Q: What does HSE06+D3(BJ) give for a nanosheet of Sn₂ZnO₃ (space group #31) (2 monolayers)?
A: The effective mass of electrons is 0.58 mₑ.

Task: estimate the hybrid DFT (HSE06) result for a nanosheet of CaTlI₃ (space group #11) (1-layer slab).
Answer: effective mass of electrons 1.30 mₑ

Task: estimate the DFT (LDA) result for Li₂MgZrSe₄ (space group #10).
Answer: effective mass of electrons 0.32 mₑ

Q: What does r2SCAN+D3(BJ) give for Zr2TiS4Se2 (space group Cm) (remark: doubtful)?
A: The effective mass of electrons is 0.73 mₑ.

Task: estimate the DFT (r2SCAN) result for a nanosheet of Sb₂S₂Te (space group #160) (1-layer slab).
Answer: effective mass of electrons 0.19 mₑ

Q: What does DFT (r2SCAN) give for LuMoN₃ (space group #161)?
A: The effective mass of electrons is 0.59 mₑ.

Task: estimate the HLE16 result for RbNaMgO₂ (space group #15).
Answer: effective mass of electrons 0.47 mₑ

Task: estimate the DFT-PBEsol result for ZnInGaSe₂Te₂ (space group #5) (remark: doubtful: the result may have an error that comes from the set-up or the analysis).
Answer: effective mass of electrons 0.15 mₑ